[HSE06-D3(BJ)//r2SCAN+rVV10] amorphous SiO₂ with 4.1 OH/nm², reaction C2H5O* + H2O → EtOH + OH* at a full inhibitor layer of ethanol (bound by EtOH + OH* → C2H5O* + H2O; 3.4 per nm²), A = 1.45 nm² per cell (remark: r2SCAN+rVV10 missed its lab check on layers' densities and losses; a lower path may exist; one patch of a glass that a learned potential made; the slab has a lower form): activation barrier (from the adsorbed state) = 1.61 eV, transition-state energy (relative to the separated reactants) = 1.08 eV
[HSE06-D3(BJ)//r2SCAN+rVV10] (2×1)-reconstructed Si(100) carrying one H on every dimer atom, etch step H2O2(g) → H2O (near the surface, with no covalent bond to it) + O (on its neighbour Si and the site's own Si), with the surface's Si-Si (the named bond) parted (the first reaction of H2O2 near the Si-Si back bond of (*Si)2Si(OH)2; once the site has reacted with 1 H2O), surface area of 1.18 nm² per cell (remark: r2SCAN+rVV10 missed its lab check on barriers; another bond may react more easily): activation barrier (from the adsorbed state) = 1.05 eV, transition-state energy (relative to the separated reactants) = 0.49 eV, reverse barrier = 6.11 eV